Within HSEsol, HgMg2Te3 in No. 9 is found to have a ΔHf of -0.8 eV atom⁻¹.

Within r2SCAN+rVV10, SnTe in Cmcm is found to have a density of 6.46 g cm⁻³, a signed distance to the hull of all other phases (positive above) of 26 meV/atom and an E_coh of 3.24 eV atom⁻¹. As measured, SnTe (Fm-3m) has a cohesive energy of 568 kJ/mol, or 2.94 eV per atom (heats of formation). As measured, SnTe (β, cubic, Fm-3m) has a density of 6.445 g/cm³.